Crystal & Space group & Functional & Result \\
\hline
Bi6MgO15P2 & #5 & r²SCAN shifted to the HSE06 gap & refractive index at long wavelengths 2.09; electronic permittivity 4.36; refractive index at 589 nm 2.14; birefringence at long wavelengths 0.047; birefringence at 589 nm 0.051; Abbe number 27 \\
BaLaMn2O5 & P4/mmm & r²SCAN+U & daylight through a 10 nm film 93 %; width of hyperbolic range 1.06 eV; mean interband ε2 from 800 to 2500 nm 0.10 \\
Ac2MnO6Zn & #12 & r²SCAN+U & mean electron effective mass 0.89 electron masses \\
LaScTeO6 & P-31c & HSE06 hybrid DFT & calculated least direct gap 5.44 eV; calculated band gap with spin-orbit coupling 5.32 eV; calculated least direct gap with spin-orbit coupling 5.45 eV \\